First-principles data

compound & symmetry & method & shear modulus [GPa] & Young's modulus [GPa] \\
\hline
K2Pt3Ge4 & #139 & r2SCAN+rVV10 & 16 & 45 \\
K2SnCl3F & #9 & r2SCAN & 8 & 20 \\